DFT results

the aqueous cleavage of the Si-O bond of SiF2-O in the ring SiF2O(SiH2O)4 (a cluster model of SiO2) by water (helped by H3PO4) (3 added explicit waters, c(etchant) = 1 mol/L, along the associative path) was studied in LC-ωPBE-D3(BJ)/SMD//B3LYP-D4 (remark: this method missed its lab check), where its Gibbs energy barrier at 25 °C (largest rise from the reactants or any minimum reached first) equals 57.8 kJ/mol and its log10 of the Eyring rate per bond in s⁻¹ (25 °C, 1 mol/L of etchant) equals 2.7.
Within DLPNO-CCSD(T)/CBS//B3LYP-D4 plus ωB97M-V/SMD solvation, the splitting of the silicon model compound SiH₂(OH)-SiH(SiH₃)₂ at the Si-Si bond by the F⁻ anion in water (3 added explicit waters, c(etchant) = 1 mol/L, along the associative path) (remark: this method missed its lab check) is found to have a Gibbs energy barrier at 25 °C (largest rise from the reactants or any minimum reached first) of 43.8 kJ/mol and a log10 of the Eyring rate per bond in s⁻¹ (25 °C, 1 mol/L of etchant) of 5.1.
Within ωB97M-V/SMD//B3LYP-D4, the aqueous cleavage of the Si-B bond of SiH2(OH)-BH3⁻ (a cluster model of boron-doped silicon) by F⁻ (3 additional explicit water molecules, 1 M etchant, direct pathway without adduct formation) (remark: this method missed its lab check; continuum solvation is poor at so high a charge) is found to have a Gibbs energy barrier at 25 °C (largest rise from the reactants or any minimum reached first) of 158.0 kJ/mol, a log10 of the Eyring rate per bond in s⁻¹ (25 °C, 1 mol/L of etchant) of -14.9 and a log10 of the second-order Eyring rate constant per bond in L mol⁻¹ s⁻¹ (25 °C, dilute limit) of -14.9.
the aqueous cleavage of the Zn-O bond of Zn(OH)(H2O)2-OGa(OH)2(H2O) (a cluster model of an oxide of In, Ga, Zn or Sn, such as IGZO or ITO) by H2O2 (keeping its O-O bond) (3 further explicit waters, etchant at 1 mol/L, a path on which the metal first binds the new group) was studied in ωB97M-V/C-PCM//B3LYP-D4 (remark: this method missed its lab check; the metal has fewer neighbors than in many solids, so may react far more easily than its film; the metal may hold too few waters; ωB97M-V's barriers on metals are below measured ones; forms with a further bridge, which can be much lower, were left out), where its Gibbs energy barrier at 25 °C (largest rise from the reactants or any minimum reached first) equals 25.4 kJ/mol and its log10 of the Eyring rate per bond in s⁻¹ (25 °C, 1 mol/L of etchant) equals 8.3.
Within r²SCAN-D4/SMD//B3LYP-D4, aqueous-phase Si-N cleavage by HF + HCl in Si(OH)₃-NH₂ (SiN cluster model) (microsolvated by 3 additional H2O, c(preassociated etchant) = 1 mol/L, associative path) (remark: this method missed its lab check; ωB97M-V's Si-N barriers are far below those from measured etch rates) is found to have a Gibbs energy barrier at 25 °C (largest rise from the reactants or any minimum reached first, even off the path) of 17.7 kJ/mol and a log10 of the Eyring rate per bond in s⁻¹ (25 °C, 1 mol/L of preassociated etchant) of 9.7.
the aqueous cleavage of the P-O bond of PO(OH)2-OPO(OH)2 (a cluster model of phosphosilicate glass) by water (helped by H3PO4) (3 further explicit waters, etchant at 1 mol/L, direct path with no adduct) was studied in ωB97M-V/C-PCM//B3LYP-D4 (remark: this method missed its lab check), where its Gibbs energy barrier at 25 °C (largest rise from the reactants or any minimum reached first) equals 121.9 kJ/mol and its log10 of the Eyring rate per bond in s⁻¹ (25 °C, 1 mol/L of etchant) equals -8.6.
the aqueous cleavage of the Si-N bond of Si(NH2)2F-NHSiH3 (a cluster model of silicon nitride) by acetic acid (3 further explicit waters, etchant at 1 mol/L, associative path) was studied in ωB97M-V/C-PCM//B3LYP-D4 (remark: this method missed its lab check; probably overstates the barrier, as another protonated group would leave first; ωB97M-V's Si-N barriers are far below those from measured etch rates), where its Gibbs energy barrier at 25 °C (largest rise from the reactants or any minimum reached first) equals 44.4 kJ/mol and its log10 of the Eyring rate per bond in s⁻¹ (25 °C, 1 mol/L of etchant) equals 5.0.
Within r²SCAN-D4/SMD//B3LYP-D4, the reaction SiF₃-OSi(CH₃)₃ + HF₂⁻ (aqueous Si–O cleavage, cluster model for silylated oxides or low-k films) (3 extra explicit H2O, [etchant] = 1 M, associative alternative to the lowest pathway found) (remark: this method missed its lab check; rough, as a constrained structure stands in for a saddle) is found to have a Gibbs energy barrier at 25 °C (largest rise from the reactants or any minimum reached first) of 27.8 kJ/mol.
Within LC-ωPBE-D3(BJ)/SMD//B3LYP-D4, aqueous-phase silicon–oxygen bond scission by F⁻ in silicon oxynitride modeled as the Si(OSiH₃)₂(NH₂)-OSiH₃ cluster (3 added explicit waters, c(etchant) = 1 mol/L, along the associative path) (remark: this method missed its lab check) is found to have a Gibbs energy barrier at 25 °C (largest rise from the reactants or any minimum reached first) of 82.3 kJ/mol and a log10 of the Eyring rate per bond in s⁻¹ (25 °C, 1 mol/L of etchant) of -1.6.
HF-induced splitting of TiF₃-OTi(OH)₃ (TiO₂ model cluster) at its Ti–O bond with H₃O⁺ as co-reactant under aqueous conditions (route starting with metal binding of the new group, in 1 M pre-associated etchant with 3 extra explicit solvent waters) was studied in PBE0-D3(BJ)/SMD//B3LYP-D4 (remark: this method missed its lab check; the metal has fewer neighbors than in many solids, so may react far more easily than its film; the metal may hold too few waters; ωB97M-V's barriers on metals are below measured ones; forms with a further bridge, which can be much lower, were left out), where its Gibbs energy barrier at 25 °C (largest rise from the reactants or any minimum reached first) equals 41.3 kJ/mol and its log10 of the Eyring rate per bond in s⁻¹ (25 °C, 1 mol/L of preassociated etchant) equals 5.6.
Within PBE0-D3(BJ)/SMD//B3LYP-D4, Si nitride Si-N bond cleavage by F⁻ (Si(NH₂)₂F-NHSiH₃ cluster, water as solvent) (4 added explicit waters, c(etchant) = 1 mol/L, along the associative path) (remark: this method missed its lab check; probably overstates the barrier, as another protonated group would leave first; ωB97M-V's Si-N barriers are far below those from measured etch rates) is found to have a Gibbs energy barrier at 25 °C (largest rise from the reactants or any minimum reached first) of 81.2 kJ/mol and a log10 of the Eyring rate per bond in s⁻¹ (25 °C, 1 mol/L of etchant) of -1.4.
Within ωB97M-V/C-PCM//B3LYP-D4, the aqueous cleavage of the Ga-As bond of GaCl2(H2O)-AsH2 (a cluster model of GaAs) by acid hydrolysis with H3O⁺ (3 further explicit waters, etchant at 1 mol/L, hydrolysis) (remark: this method missed its lab check; the metal has fewer neighbors than in many solids, so may react far more easily than its film; the metal may hold too few waters; ωB97M-V's barriers on metals are below measured ones) is found to have a Gibbs energy barrier at 25 °C (largest rise from the reactants or any minimum reached first) of 75.8 kJ/mol and a log10 of the Eyring rate per bond in s⁻¹ (25 °C, 1 mol/L of etchant) of -0.5.